DFT results

orthorhombic AlBAsSb in Pmm2, No. 25; r2SCAN; maximum first-shell bond length around arsenic 2.430 Å
orthorhombic Ga3AlPAs3 in Pmm2, No. 25, ε_[010] = -0.75%, uniaxial; r2SCAN; maximum first-shell bond length around arsenic 2.446 Å; strain averaged over the two transverse directions 0.169 %
triclinic AsSBr in P-1, No. 2, at 6 GPa; rVV10; maximum first-shell bond length around arsenic 2.838 Å; volume change -14.11 %
orthorhombic InGa2N2As in Imm2, No. 44, +0.75% biaxial strain parallel to (001); r2SCAN; maximum first-shell bond length around arsenic 2.556 Å; strain along the (001) plane normal -0.969 %
orthorhombic In5As3SO2 in Pmm2, No. 25; r2SCAN; maximum first-shell bond length around arsenic 2.660 Å
In4AlPAs4 in Imm2; HSE06; maximum first-shell bond length around arsenic 2.635 Å